compound; symmetry; case; method; remark; surface energy [J/m^2]
(100)-oriented Cd₂SnGeP₄ surface; I4̄; slab thickness = 5.8 Å; DFT-PBEsol; -; 0.6
CsHSe; P21/m; (100) surface, 9.5 Å film; mBEEF; doubtful: it includes the strain energy of another functional's geometry; 0.2
(100)-oriented Cs₂SnBr₄I₂ surface; I4/mmm; slab thickness = 15.9 Å; r²SCAN+SOC; doubtful: it includes the strain energy of another functional's geometry; 0.1
(110)-oriented Heusler ErCu₂In surface; -; slab thickness = 4.6 Å; DFT-PBEsol; -; 1.1
(100)-oriented K₂NaI₃ surface; Immm; slab thickness = 4.8 Å; PET-OMat-S (machine-learned potential); -; 0.1
(010)-oriented Sr₂Ni₂Sn₂N surface; C2/m; slab thickness = 10.4 Å; hybrid DFT (HSE06); doubtful: it includes the strain energy of another functional's geometry; 1.0
Hf2NbVN4; Cm; (010) surface, 7.8 Å film; r²SCAN+D3(BJ); doubtful: it includes the strain energy of another functional's geometry; 3.1
(101̄0)-oriented NpIrSn surface; P6̄2m; slab thickness = 19.0 Å; SevenNet-0 (machine-learned potential); -; 0.9
(001)-oriented BaPdSn surface; P2₁3; slab thickness = 14.2 Å; hybrid DFT (HSE06); doubtful: it includes the strain energy of another functional's geometry; 0.8
(100)-oriented PbFCl-type GdOCl surface; -; slab thickness = 5.8 Å; DFT-PBEsol; -; 0.9
(110)-oriented Mg₂STe surface; I4̄2d; slab thickness = 8.6 Å; HISS; doubtful: it includes the strain energy of another functional's geometry; 0.5
(112̄0)-oriented Zn₃S₂Te surface; P3m1; slab thickness = 7.9 Å; DFT-PBEsol; -; 0.3
(100)-oriented SrPdAgAs₂ surface; P4/nmm; slab thickness = 8.8 Å; MS-B86bl; doubtful: it includes the strain energy of another functional's geometry; 0.7
(001)-oriented Co₂Ni surface; I4₁/amd; slab thickness = 10.3 Å; EAM (force field); -; 2.0
Ba2Y2O5; C2/m; (010) surface, 4.3 Å film; MACE-MPA-0+D3(BJ) (machine-learned potential); -; 0.6
RhPd2In6; P-3m1; (11-20) surface, 6.7 Å film; DFT (r2SCAN); -; 0.9